First-principles data

HSE06-D3(BJ)//r²SCAN+rVV10 gives the etch step F2(g) → F (on a further Si) + F (on the site's neighbour Si and the site's own Sn), with the surface's Si-Sn (the named bond) parted (the first reaction of F2 near the Sn-Si back bond of (*Si)2SnF2; once the site has reacted with 1 F2; Sn in place of the reacting Si atom) on Si(100)-(2×1), with one F on each dimer atom (1.18 nm² cell) (remark: its k-points omit Γ, so the gap may be too wide; the saddle may be that of another motion) a computed E_gap (thin slab, incl. surface states, TS) of 1.82 eV.